Computed values

Compound; Symmetry; Case; Functional; Remark; Result
Cl substituting for Sc at the Σ11 (113)[1-10] symmetric tilt grain boundary in L12 Al3Sc; -; solute concentration per unit boundary area: 0.9 nm⁻²; r²SCAN; -; "nearest-neighbor Cl-Sc distance (shortest) 2.38 Å; nearest-neighbor Cl-Al distance (shortest) 2.87 Å; net atomic charge of the Cl solute from Bader analysis -0.96 e; dilation normal to the GB plane relative to the clean GB -0.02 Å"
Sc7Cl12; R-3, rhombohedral; -; rev-vdW-DF2; "has imaginary modes; open d shells are described poorly without a U"; "shortest Cl-Sc interatomic distance 2.545 Å; d_min(Sc-Sc) 3.324 Å"